orthorhombic Cu4Ag3InCo2 (space group Amm2) / TM (remark: doubtful: it includes the strain energy of another functional's geometry) / enthalpy of formation 0.12 eV/atom
Sr2TaNb4O9 (space group P4/mmm), Se substituting for O (next to 2 Ta), 1 in 18 / PBEsol / near-Fermi-level density of states (DOS, window half-width ≈ 0.4 eV) 0.240 states/eV per atom
Ti5CN4 (space group I4/mmm), (110) surface, 6.3 Å film / r2SCAN / mean nearest-neighbour distance 2.059 Å / vertical distance between the film's topmost and bottommost nuclei 4.434 Å / shortest interatomic contact 1.982 Å
hexagonal AuSrP (11-20) (space group P-6m2), film 4.3 angstroms in thickness / HSE06 / ionization potential (IP) 3.66 eV
monoclinic Al5Co2Rh2Ru (space group Cm) / HSE06 / near-Fermi-level density of states (DOS, window half-width ≈ 0.2 eV) 0.133 states/eV per atom
ZrTiPt2Si2 (space group Pmc21) / HSE06 (remark: doubtful: it includes the strain energy of another functional's geometry) / enthalpy of formation -1.23 eV/atom
cubic InAuMg (110) (space group F-43m), film 11.4 angstroms in thickness / r2SCAN / E_vac − EF 4.10 eV
trigonal Ni2Co3Ir (11-20) (space group P3m1), film 7.7 angstroms in thickness / LDA (remark: doubtful: it includes the strain energy of another functional's geometry) / surface energy σ 2.91 J/m2
tetragonal ZnIr3V2 (space group P4/mmm) / HSE06 (remark: doubtful: it includes the strain energy of another functional's geometry) / enthalpy of formation -0.53 eV/atom
rhombohedral B4PAs2Sb (space group R3m) / PBEsol / frequency of the lowest Γ-point optical mode (negative values denote imaginary frequencies) 89.72 cm-1
CuZnAs (space group F-43m) / r2SCAN / a-axis lattice constant 5.760 Å; vs expt.: a = 5.87 Å (C1)
tetragonal Zn2CuTa (space group P4/mmm) / MACE-MPA-0 (machine-learned potential) / Voigt–Reuss–Hill shear modulus 59.29 GPa / E_VRH 156.0 GPa / elastic constant C11 226.8 GPa / elastic constant C12 117.0 GPa / elastic constant C13 120.1 GPa / elastic constant C33 143.8 GPa
tetragonal Co3Ir2 (110) (space group I4/mmm), film 7.5 angstroms in thickness / PBEsol / E_vac − EF 5.24 eV
trigonal NbZrHfS6 (space group P312), 2D sheet, 1L / HSE06+D3(BJ) (remark: doubtful: it includes the strain energy of another functional's geometry) / enthalpy of formation -1.44 eV/atom
monoclinic BiGa2In6 (100) (space group C2/m), film 9.6 angstroms in thickness / r2SCAN / calculated electronic band gap 0.00 eV
orthorhombic NbTi2Ge6 (space group C222) / PBEsol / bulk modulus K 139 GPa